DFT results

## BaCdCoF6 in P-31c
hybrid DFT (HSE06) results
max abs(m) in Co atomic spheres: 2.66 μ_B

## V3O4F2 in P-1
hybrid DFT (HSE06) results
max abs(m) in V atomic spheres: 1.55 μ_B